First-principles data

* rhombohedral Mn2SeS in R-3m: r2SCAN+rVV10 energy of formation -1.0 eV/atom
* AgScS2 in Fd-3m: HSE06 energy of formation -1.4 eV/atom
* monoclinic LuSeCl in P2_1/m: PBE energy of formation -1.9 eV/atom
* cubic GaCdBa2 in Fm-3m: LDA energy of formation -0.3 eV/atom
* tetragonal Si2O9P2 in I4/m: r2SCAN energy of formation -2.6 eV/atom
* hexagonal MoScN2 in P6_3/mmc: r2SCAN energy of formation -1.2 eV/atom
* hexagonal SrF2 in P-62m: r2SCAN energy of formation -4.2 eV/atom; vs experiment: SrF2 (fluorite, Fm-3m): formation enthalpy = -1217 kJ/mol, or -4.204 eV/atom
* cubic CeCs2I6 in Fm-3m: r2SCAN+rVV10 energy of formation -1.6 eV/atom
* cubic InIr2Mg in Fm-3m: r2SCAN energy of formation -0.3 eV/atom
* trigonal NiRb2P in P-3m1: r2SCAN+rVV10 energy of formation -0.3 eV/atom
* CdSn9Sb2O24 in P2: r2SCAN energy of formation -1.8 eV/atom
* ReNiRu2 in Cmcm: r2SCAN energy of formation 0.0 eV/atom
* cubic ZnOsTc2 in Fm-3m: r2SCAN energy of formation 0.3 eV/atom
* LaC6 in P63/mmc: r2SCAN energy of formation -0.1 eV/atom
* Zn2Mo3O8 in P63mc: r2SCAN+U energy of formation -1.9 eV/atom
* cubic ZnCuLa2 in Fm-3m: PBEsol energy of formation -0.2 eV/atom
* monoclinic AcK3I6 in C2: r2SCAN+rVV10 energy of formation -1.7 eV/atom
* orthorhombic PtMg2O4 in Imma: r2SCAN energy of formation -2.0 eV/atom
* hexagonal Au2Ca in P6/mmm: PBEsol energy of formation -0.7 eV/atom
* cubic Ta4Li3NaO12 in Im-3: r2SCAN+rVV10 energy of formation -3.0 eV/atom
* orthorhombic CaSiO3 in Cmcm: r2SCAN energy of formation -3.3 eV/atom; vs experiment: CaSiO3 (wollastonite, P-1): formation enthalpy = -1630 kJ/mol (298 K, derived from reaction equilibria, phase equilibrium experiments)
* rhombohedral AlAuBeO3 in R3m: r2SCAN energy of formation -2.4 eV/atom
* rhombohedral RhRu3Ge4 in R3: r2SCAN energy of formation -0.3 eV/atom
* tetragonal ZrCaF6 in P4_2/mcm: PBE0 energy of formation -4.0 eV/atom